First-principles data

HSE06 predicts that H_i at the Si₃N₄/Al₀.₂₅Ga₀.₇₅N interface for both polarities of Al₀.₂₅Ga₀.₇₅N (defect bound to 1 N at q = +1 and to 1 Si at q = -1, located in amorphous Si₃N₄ 0.1 Å from interface 2 with N-polar (0001̄) Al₀.₂₅Ga₀.₇₅N) (remark: one site in one model; includes a wider rearrangement of the stack; the H stays a proton, with its electrons on the stack's own atoms; its depth differs with its charge; this method missed its lab check) has an effective correlation energy U_eff at charge state 0 of -3.26 eV. HISS gives a single oxygen vacancy near the interface between (100)-oriented orthorhombic HfO₂ and the amorphous Al₂O₃ beneath it (1.0 Å from interface 2 in a-Al₂O₃, coordinated by 2 Al and 1 Hf) (remark: one site in one model; a lower structure may be missing; the same calculation in HSE06 missed its lab check) an effective correlation energy U_eff at charge state +1 of 0.46 eV. HISS predicts that a near-interface Ga vacancy, SiO₂ on the polar faces of GaN (in GaN, 3.9 Å from interface 2 (GaN (0001̄), N face, against SiO₂), 4 N neighbours) (remark: one site in one model; the defect moves or rebonds away from this site; not converged with the cell's size; an unsure charge correction; the same calculation in HSE06 missed its lab check) has an effective correlation energy U_eff at charge state +3 of 0.94 eV and an effective correlation energy U_eff at charge state +2 of 0.63 eV. DD-PBE0 gives molecular O₂ at an interstitial site in a-In-Ga-O (In:Ga atomic ratio 3:1) (next to a void, where at charge 0 it settles as molecular O₂ in the triplet state, both O atoms lacking bonds to metal cations) (remark: a learned potential made the glass; not checked against measurements, and a related check on crystals missed; one site in one model) an effective two-electron correlation energy (U_eff) of 0.23 eV. HSE06 gives a Si vacancy near the SiO₂/SiC (4H) interface on the polar faces, structure model 3 (depth 3.2 Å in 4H-SiC from interface 1, Si-face (0001) 4H-SiC/SiO₂, 4-fold C-coordinated site) (remark: one site in one model; this method missed its lab check) an effective correlation energy U_eff at charge state -2 of 0.83 eV and an effective correlation energy U_eff at charge state -3 of 0.51 eV. r²SCAN predicts that an As vacancy near the interface of Al2O3 on As-terminated In0.5Ga0.5As(001) (6.8 Å into the In0.5Ga0.5As from interface 1, the upper As-terminated (001) face of In0.5Ga0.5As against Al2O3, at a site bonded to 2 Ga + 2 In) (remark: one site in one model; the same calculation in HSE06 missed its lab check) has an effective correlation energy U_eff at charge state +2 of -0.52 eV, an effective correlation energy U_eff at charge state +1 of 1.23 eV and an effective correlation energy U_eff at charge state 0 of -0.05 eV. HSE06 gives an O vacancy near the interface of Al2O3 on Si(001) (2.3 Å into the amorphous Al2O3 from interface 2, the lower (001) face of Si against Al2O3, at a site bonded to 3 Al) (remark: one site in one model; includes a wider rearrangement of the stack; not converged with the cell's size; a lower structure may be missing; this method missed its lab check) an effective correlation energy U_eff at charge state +1 of 0.30 eV. TASK predicts that oxygen vacancy (V_O) in the vicinity of the Si₄O₅N₂/Si(001) interface (layer: amorphous Si₄O₅N₂, distance from interface 2: 4.8 Å, bonded atoms: 2 Si) (remark: one site in one model; the carrier is trapped on other atoms nearby; its rebonding leaves an atom further out short of a bond; not converged with the cell's size; the same calculation in HSE06 missed its lab check) has an effective correlation energy U_eff at charge state +1 of -0.92 eV.